With HISS, we obtain for tetragonal Fr₂CdH₄ (space group I4/mmm, no. 139) (+5.4% shear strain between [001] and [110]) a theoretical band gap of 2.6 eV. Calculations on trigonal Mg₂Zn₄S₅Te (space group P3, no. 143) with HSE06 hybrid DFT yield a theoretical band gap of 3.3 eV. With r2SCAN meta-GGA, we obtain for trigonal HfTi₂S₆ (space group P3̄1m, no. 162) a theoretical band gap of 0.5 eV. With HSE06 hybrid DFT, we obtain for orthorhombic InAlN₂ (space group Pmn2₁, no. 31) (+1.6% uniaxial strain along [010]) a theoretical band gap of 2.1 eV. As measured, Al0.5In0.5N (alloy, wurtzite, P63mc) has an optical gap of 2.56 eV (film, sputtered on sapphire, degenerate n-type 10^20-10^21 cm-3, Burstein-Moss shifted). With SCAN+rVV10, we obtain for trigonal Ga₄P₃As (space group P3m1, no. 156) (+0.5% biaxial strain in the (11-20) plane) a theoretical band gap of 1.3 eV. In the lab, GaP0.75As0.25 (alloy, F-43m) shows a band gap of 2.12 eV (300 K, indirect, single-crystal epitaxial film, optical measurement). With N12-SX, we obtain for orthorhombic Sr₂HfO₄ (space group Pbam, no. 55) (+3% biaxial strain in the (001) plane, other dimensions held) a theoretical band gap of 5.1 eV. With HSE06 hybrid DFT, we obtain for tetragonal CaLi₂Zn₂ (space group I4/mmm, no. 139) (on the lattice of CaCu2Zn2) a theoretical band gap of 0.0 eV. With DFT (PBEsol), we obtain for L12 MnNi3 (space group Pm-3m) (-2% uniaxial strain along [110]) a theoretical band gap of 0.0 eV. When unstrained MnNi3 (ordered fcc, Pm-3m) is measured, the band gap is 0 eV (metallic, no gap). Calculations on V5W4 (space group P-3m1) with r2SCAN meta-GGA yield a theoretical band gap of 0.0 eV. Calculations on wolframite InTaO4 (space group P2/c) (+1% biaxial strain in the (001) plane, other dimensions held) with HSE12s yield a theoretical band gap of 5.6 eV. With HSE06 hybrid DFT, we obtain for monoclinic Sr₂PdPtH₈ (space group C2/m, no. 12) a theoretical band gap of 2.4 eV. With r2SCAN meta-GGA, we obtain for AuAg5 (space group P4/mmm) a theoretical band gap of 0.0 eV. Calculations on VOCl2Br (space group C2/m) (on the lattice of TaOCl2Br) with HSE06+D3(BJ) yield a theoretical band gap of 1.8 eV. Calculations on Ti3In2 (space group R-3m) with r2SCAN meta-GGA (remark: doubtful) yield a theoretical band gap of 0.0 eV. Calculations on rhombohedral PbZrO₃ (space group R3̄, no. 148) (on the lattice of CaZrO3) with DD-RSH-CAM yield a theoretical band gap of 4.3 eV. Calculations on hexagonal LaPt₃Al₂ (space group P6/mmm, no. 191) with optB88-vdW yield a theoretical band gap of 0.0 eV.